Simulation summary

* half-Heusler ZrRuTe, temperature: 900, carriers: holes, doping: 19: r²SCAN hole mobility μ<sub>h</sub> at 900 K along the second-highest-mobility axis (AMSET) 13 cm² V⁻¹ s⁻¹, Fröhlich scattering fraction for holes in the impurity-free crystal at 900 K 94 %, polar optical phonon scattering rate of holes in the pure crystal at 900 K 136.8 per ps, μ<sub>p</sub> from AMSET at 900 K and 10¹⁹ holes/cm³ 12 cm² V⁻¹ s⁻¹, σ (p = 10¹⁹ cm⁻³, 900 K, AMSET) 20 S/cm, maximum p-type power factor along the best axis at 900 K from AMSET 84.2 μW/(cm K²)
* La<sub>3</sub>AlPo<sub>6</sub> (Cmc2<sub>1</sub>), temperature: 900, carriers: holes, doping: 19: r²SCAN hole mobility μ<sub>h</sub> at 900 K along the second-highest-mobility axis (AMSET) 5 cm² V⁻¹ s⁻¹, Fröhlich scattering fraction for holes in the impurity-free crystal at 900 K 95 %, polar optical phonon scattering rate of holes in the pure crystal at 900 K 254.5 per ps, μ<sub>p</sub> from AMSET at 900 K and 10¹⁹ holes/cm³ 6 cm² V⁻¹ s⁻¹, σ (p = 10¹⁹ cm⁻³, 900 K, AMSET) 10 S/cm, maximum p-type power factor along the best axis at 900 K from AMSET 7.3 μW/(cm K²)
* schafarzikite-type zinc antimonite, temperature: 900, carriers: holes, doping: 19: r²SCAN hole mobility μ<sub>h</sub> at 900 K along the second-highest-mobility axis (AMSET) 0.0 cm² V⁻¹ s⁻¹, Fröhlich scattering fraction for holes in the impurity-free crystal at 900 K 96 %, polar optical phonon scattering rate of holes in the pure crystal at 900 K 902.5 per ps, μ<sub>p</sub> from AMSET at 900 K and 10¹⁹ holes/cm³ 1 cm² V⁻¹ s⁻¹, σ (p = 10¹⁹ cm⁻³, 900 K, AMSET) 1 S/cm, maximum p-type power factor along the best axis at 900 K from AMSET 5.8 μW/(cm K²)